Calculated properties

Crystal	Space group	System	Functional	Remark	Result
BaMgSn2Se6	C2/c	-	r2SCAN meta-GGA	-	formation energy from the elements -1.02 eV/atom
Nb$_{4}$O$_{15}$Tc$_{2}$	C2/c, No. 15	-	r2SCAN meta-GGA	-	maximum local magnetic moment 0.57 μ_B; μ_0M_s 0.00 T; E(lowest non-FM order) − E(FM) -28 meV per magnetic atom
Fe2TiO5	C2/m	-	LDA+U	-	spin-spiral wavenumber q (generalised Bloch theorem) 437 ° per nm
Ti3O5	Cc	-	r²SCAN+U	-	modulus of rigidity 76 GPa; tensile modulus 202 GPa
TcAg₂Zn	P4/nmm	-	r2SCAN meta-GGA	-	volume 15.7 Å3/atom
C$_{2}$LaMn$_{2}$Tm	P-4m2, No. 115	-	r2SCAN meta-GGA	-	formation energy from the elements -0.29 eV/atom
Ge$_{2}$SbSn	Imma, No. 74	-	r2SCAN meta-GGA	-	volume 29.3 Å3/atom
CuGeY	P6$_{3}$/mmc, No. 194	-	r²SCAN+rVV10	-	bulk modulus B$_{0}$ 99 GPa
Mn$_{3}$MoN$_{4}$	Pmn2$_{1}$, No. 31	-	r2SCAN meta-GGA	-	modulus of rigidity 44 GPa; tensile modulus 118 GPa
MgPRb	P4/nmm, No. 129	-	r2SCAN meta-GGA	-	volume 26.7 Å3/atom
CoGeLa	I4$_{1}$md, No. 109	-	r2SCAN meta-GGA	-	bulk modulus B$_{0}$ 74 GPa
B$_{2}$MgO$_{6}$Zr	C2/c, No. 15	-	r2SCAN meta-GGA	-	magnetization M 0.00 μB/atom
AlGaHf$_{2}$Mn$_{6}$Nb$_{2}$	P-3m1, No. 164	-	r²SCAN+DMFT at 600 K with a fixed double counting, paramagnetic	-	paramagnetic DMFT band gap 0.0 eV; largest DMFT instantaneous on-site magnetic moment (z component) 2.25 μ_B
GaIn$_{2}$Mg	P2$_{1}$/m, No. 11	-	r2SCAN meta-GGA	-	formation energy from the elements -0.08 eV/atom
Sn$_{2}$(PO$_{4}$)Cl (tin(II) chloride phosphate)	Ama2, No. 40	-	r²SCAN+rVV10	-	formation energy from the elements -1.89 eV/atom
MgMn$_{2}$Zn	P3m1, No. 156	(0001) face	r2SCAN meta-GGA	-	surface energy per unit area 1.17 J/m^2
FeGeMn$_{4}$	Cmmm, No. 65	-	r²SCAN with spin-orbit coupling in second variation	-	orbital moment m$_{L}$ of the most magnetic atom calculated with r²SCAN 0.006 μ_B
MnFeBO₄	Pnma	transition: Curie	HSE06 fit to orders	-	mean-field Curie temperature from HSE06 energy mapping 283 K; Curie-Weiss temperature from HSE06 energy mapping -398 K; magnon band width W$_{mag}$ (HSE06 fit to spin configurations) 31 meV
MoOTa	C2, No. 5	-	r2SCAN meta-GGA	the magnetic order is undecided	magnetization M 0.02 μB/atom
chalcopyrite BeSiN2	I-42d	-	r2SCAN meta-GGA	-	computed VBM–CBM gap 4.21 eV
CoGa$_{4}$Pd$_{7}$	Pm, No. 6	-	r2SCAN meta-GGA	-	formation energy from the elements -0.55 eV/atom
Ba$_{3}$Ni$_{2}$O$_{9}$Se	P3m1, No. 156	-	r²SCAN+U	-	modulus of rigidity 48 GPa; tensile modulus 125 GPa
BeCsS$_{3}$V	P2$_{1}$/m, No. 11	-	HSE06 hybrid DFT	-	computed direct band gap 2.15 eV; ρ$_{calc}$ 3.51 g/cm^3
Al2TeS5	P1	-	r²SCAN+rVV10	-	volume 23.6 Å3/atom